Simulation summary

formula; case; functional; remark; result
w-Al₀.₆₇Sc₀.₃₃N:B with B at 4.17% of cation sites; σ = 0, monodomain, single SQS configuration, Al₃₀Sc₁₆B₂N₄₈; r2SCAN+rVV10; this method missed its lab check; "piezoelectric strain coefficient d33 25.6 pm/V; piezoelectric strain coefficient d31 -9.3 pm/V; piezoelectric strain coefficient d15 -2.2 pm/V; substrate-clamped piezoelectric response d33,f along c 13.70 pm/V"
Hf₀.₅Zr₀.₅O₂:Ce (Pca2₁, Ce on 25% of cation sites); zero stress, single Hf₁₂Zr₁₂Ce₈O₆₄ SQS, single domain, axis 1 ∥ long axis, axis 3 ∥ P (fluorite reference); HSE06; "not checked against measurements; the polar phase is strongly distorted; functionals disagree widely"; "piezoelectric strain coefficient d33 -1.1 pm/V; substrate-clamped piezoelectric response d33,f along c -2.41 pm/V"
HfO₂:Ti (Pca2₁, Ti on 9.38% of cation sites); zero stress, single Hf₂₉Ti₃O₆₄ SQS, single domain, axis 1 ∥ long axis, axis 3 ∥ P (fluorite reference); r2SCAN+rVV10; not checked against measurements; "piezoelectric strain coefficient d33 -3.1 pm/V; piezoelectric strain coefficient d31 -8.9 pm/V; piezoelectric strain coefficient d32 -2.3 pm/V; piezoelectric strain coefficient d15 -6.3 pm/V; piezoelectric strain coefficient d24 5.9 pm/V; substrate-clamped piezoelectric response d33,f along c -5.49 pm/V"
ZrO₂:Sn (Pca2₁, Sn on 18.8% of cation sites); zero stress, single Zr₂₆Sn₆O₆₄ SQS, single domain, axis 1 ∥ long axis, axis 3 ∥ P (fluorite reference); r2SCAN+rVV10; "not checked against measurements; uncertain, as one strain is very soft"; "piezoelectric strain coefficient d33 -6.6 pm/V; piezoelectric strain coefficient d31 -17.2 pm/V; piezoelectric strain coefficient d32 -1.6 pm/V; piezoelectric strain coefficient d15 -9.7 pm/V; piezoelectric strain coefficient d24 4.2 pm/V"
wurtzite AlN with B on 4.17% of the cation sites and Y on 4.17% of the cation sites; stress-free, one quasi-random Al44B2Y2N48 cell, single domain; r2SCAN; the same calculation in r2SCAN+rVV10 missed its lab check; "piezoelectric strain coefficient d33 5.5 pm/V; piezoelectric strain coefficient d31 -2.3 pm/V; piezoelectric strain coefficient d15 -2.6 pm/V; substrate-clamped piezoelectric response d33,f along c 4.10 pm/V"
Cr-doped polar orthorhombic Hf₀.₅Zr₀.₅O₂ (Pca2₁) with Cr on 18.8% of cation sites and charge-compensating vacancies on 4.69% of O sites; zero stress, single Hf₁₃Zr₁₃Cr₆O₆₁ SQS, single domain, axis 1 ∥ long axis, axis 3 ∥ P (fluorite reference); HSE06; "not checked against measurements; uncertain, as one strain is very soft"; "piezoelectric strain coefficient d33 -7.8 pm/V; piezoelectric strain coefficient d31 -5.9 pm/V; piezoelectric strain coefficient d32 -0.9 pm/V; piezoelectric strain coefficient d15 -5.8 pm/V; piezoelectric strain coefficient d24 3.1 pm/V"
wurtzite Al₀.₇₅Sc₀.₂₅N in which Zn replaces 4.17% of the cations and O replaces 4.17% of the anions; σ = 0, monodomain, single SQS configuration, Al₃₄Sc₁₂Zn₂N₄₆O₂; LDA; the same calculation in r2SCAN+rVV10 missed its lab check; "piezoelectric strain coefficient d33 19.2 pm/V; piezoelectric strain coefficient d31 -7.1 pm/V; piezoelectric strain coefficient d15 -3.2 pm/V; substrate-clamped piezoelectric response d33,f along c 10.82 pm/V"
Pca2₁ ZrO₂ with In on 12.5% and Nb on 12.5% of the cation sites; zero stress, single Zr₂₄In₄Nb₄O₆₄ SQS, single domain, axis 1 ∥ long axis, axis 3 ∥ P (fluorite reference); HSE06; not checked against measurements; "piezoelectric strain coefficient d33 -2.9 pm/V; piezoelectric strain coefficient d31 -16.3 pm/V; piezoelectric strain coefficient d32 -2.1 pm/V; piezoelectric strain coefficient d15 -9.1 pm/V; piezoelectric strain coefficient d24 6.8 pm/V; substrate-clamped piezoelectric response d33,f along c -5.65 pm/V"